r2SCAN+rVV10 gives CuIn3P2Te2 (space group P-4m2) a net magnetization of 0.00 μB/atom.
DFT (r2SCAN) predicts that CoSbS (space group Pbca) has a net magnetization of 0.00 μB/atom.
r2SCAN+D4 gives Ge4S5 (space group Cmcm) a net magnetization of 0.00 μB/atom.
DFT (r2SCAN) gives BeZn2SiAsPSe2 (space group Pmm2) a net magnetization of 0.00 μB/atom.
DFT (r2SCAN) predicts that the barium scandium nitride Ba3ScN3 (space group Cmce) has a net magnetization of 0.00 μB/atom.
DFT (r2SCAN) predicts that the cesium lanthanum gallium telluride Cs2LaGaTe4 (space group C2/m) has a net magnetization of 0.00 μB/atom.
DFT (PBEsol) gives the barium scandium oxide Ba4ScO4 (space group I4/m) a net magnetization of 0.00 μB/atom.
DFT (r2SCAN) gives CuGa2AsSe2 (space group I-4m2) a net magnetization of 0.00 μB/atom.
r2SCAN+rVV10 gives the strontium bismuth antimonide SrBiSb (space group Cmmm) a net magnetization of 0.00 μB/atom.
r2SCAN+U gives the magnesium titanium oxide MgTiO2 (space group C2/m) a net magnetization of 0.00 μB/atom.
DFT (r2SCAN) gives the lanthanum technetium oxide LaTcO5 (space group Cmcm) a net magnetization of 0.00 μB/atom.
DFT (r2SCAN) predicts that the hafnium titanium nitride HfTiN (space group Cmmm) has a net magnetization of 0.00 μB/atom.
DFT (r2SCAN) predicts that the titanium tungsten nitride TiW3N6 (space group P63/mcm) has a net magnetization of 0.00 μB/atom.
r2SCAN+U gives the copper magnesium titanium oxide Cu2MgTiO4 (space group P2/m) a net magnetization of 0.00 μB/atom.
DFT (r2SCAN) gives the barium lanthanum gold oxide Ba2LaAuO6 (space group R-3) a net magnetization of 0.00 μB/atom.
r2SCAN+U gives MgMnO3 (space group Pnma) a net magnetization of 0.00 μB/atom.
rev-vdW-DF2 predicts that Sb2Te (space group P-3m1) has a net magnetization of 0.00 μB/atom.
r2SCAN+rVV10 gives AgCuHgZnI6 (space group C2) a net magnetization of 0.00 μB/atom.
r2SCAN+rVV10 gives the lithium bismuth selenide LiBiSe2 (space group P3m1) a net magnetization of 0.00 μB/atom.
DFT (r2SCAN) predicts that Ti7Ta (space group P-6m2) has a net magnetization of 0.00 μB/atom.
DFT (r2SCAN) predicts that ordered AlTiTa0.5Nb0.5O6 (space group Cm) has a net magnetization of 0.00 μB/atom.
DFT (r2SCAN) predicts that Ca4Bi6O13 (space group Amm2) has a net magnetization of 0.00 μB/atom.
r2SCAN+rVV10 predicts that GaSi3Se (space group P-3m1) has a net magnetization of 0.00 μB/atom.
DFT (r2SCAN) gives YAgGe2Te4 (space group R3m) a net magnetization of 0.00 μB/atom.